CGe (space group P-6m2) by LAK => volume 11 Å³/atom
NiPt5Cu4Ga2 (space group C2/m) by DFT (r2SCAN) => shortest distance from Ni to its first shell of neighbours 2.631 Å, longest distance from Ni to its first shell of neighbours 2.707 Å